{"formula": "Ti8O13", "sg": "C2/m, no. 12", "case": "(40-3) facet", "xc": "r²SCAN", "surface energy σ [J/m2]": 1.11}